Simulation summary

monoclinic Be2BPS6 (C2, No. 5); HSEsol; theoretical Eg^dir 2.56 eV; ρ_calc 2.63 g cm⁻³
LiCaI3 (R3c); DFT-HSE06; theoretical Eg^dir 5.24 eV
trigonal Ba3SiO4Te (P3m1, No. 156); DFT-PBE; theoretical Eg^dir 3.43 eV
monoclinic cobalt metaborate (P21/c, No. 14); r2SCAN+U; theoretical Eg^dir 3.54 eV
triclinic LiCuBr4 (P-1, No. 2); DFT-HSE06; theoretical Eg^dir 0.62 eV
hexagonal RbMgAs (P-6m2, No. 187); DFT-HSE06; theoretical Eg^dir 1.20 eV
GdO2H (R-3m); DFT-PBE; theoretical Eg^dir 3.27 eV
monoclinic Ca2LuTaO6 (P21/c, No. 14); DFT-HSE06; theoretical Eg^dir 5.69 eV
monoclinic KSbB2O6 (Cc, No. 9); DFT-HSE06; theoretical Eg^dir 5.29 eV; ρ_calc 3.69 g cm⁻³; formation energy with respect to competing phases -12 meV/atom
tetragonal BeB2O4 (I-42d, No. 122); DFT-HSE06; theoretical Eg^dir 9.90 eV
orthorhombic Y3GaTe6 (Fdd2, No. 43); DFT-HSE06; theoretical Eg^dir 1.08 eV
γ-indium monoselenide; DFT-HSE06; theoretical Eg^dir 0.99 eV [measured: smallest direct gap = 1.35 eV (rhombohedral)]
tetragonal La2Pd2O5 (P42/m, No. 84); r2SCANh; theoretical Eg^dir 2.53 eV; ρ_calc 7.53 g cm⁻³; formation energy with respect to competing phases -64 meV/atom [measured: density = 7.555 g/cm³ (powder, X-ray)]
KLaFe4O8 (P-31m); r2SCAN+U; theoretical Eg^dir 3.49 eV
trigonal Pb2SnF6 (P31m, No. 157); DFT-HSE06; theoretical Eg^dir 3.56 eV
zinc-blende cobalt(II) oxide; PBE+U; theoretical Eg^dir 1.40 eV
rhombohedral lithium aluminum disulfide (R-3m, No. 166); DFT-HSE06; theoretical Eg^dir 4.08 eV
BaReO4Cl (Pmn21); r2SCAN+rVV10; theoretical Eg^dir 3.93 eV
rhombohedral Ba2BiI (R-3m, No. 166); DFT-HSE06; theoretical Eg^dir 1.47 eV
triclinic LiNb3Br4 (P-1, No. 2); DFT-HSE06; theoretical Eg^dir 1.93 eV
trigonal AlSiCN (P3m1, No. 156); DFT-HSE06; theoretical Eg^dir 4.92 eV
trigonal Tl3IrF6 (P-3m1, No. 164); DFT-HSE06; theoretical Eg^dir 3.24 eV
β-thorium tetrachloride; DFT-PBE; theoretical Eg^dir 3.71 eV
zinc-blende cadmium telluride (F-43m, No. 216); r2SCAN+rVV10; theoretical Eg^dir 1.15 eV [measured: band gap = 1.44 eV (298 K)]
orthorhombic MnPa2O6 (Cmcm, No. 63); r2SCAN+U; theoretical Eg^dir 2.07 eV
cubic LiAg2FeF6 (Fm-3m, No. 225); DFT-HSE06; theoretical Eg^dir 4.33 eV; ρ_calc 5.32 g cm⁻³
tetragonal calcium tellurite (P41, No. 76); DFT-HSE06; theoretical Eg^dir 4.82 eV
orthorhombic Cs2MnGeF6 (Amm2, No. 38); DFT-HSE06; theoretical Eg^dir 5.06 eV
Sr2NI (R-3m); DFT-HSE06; theoretical Eg^dir 2.88 eV
monoclinic Ca2LaRuO6 (P21, No. 4); DFT-r2SCAN; theoretical Eg^dir 1.55 eV
monoclinic Ba3Al2P4 (C2/c, No. 15); DFT-HSE06; theoretical Eg^dir 1.79 eV
Li4MgAs2 (R-3m); DFT-HSE06; theoretical Eg^dir 1.80 eV